Calculated properties

PBEsol+D3 predicts that tetragonal Ba2MgF6 (I4/mmm) ((001) in-plane biaxial strain of +1.5%) has a calculated min. direct gap of 6.791 eV.
N12 predicts that tetragonal Na2BaSrBi2 (P-4m2) (remark: without LO-TO splitting) has a highest Γ-point phonon frequency of 149 cm-1.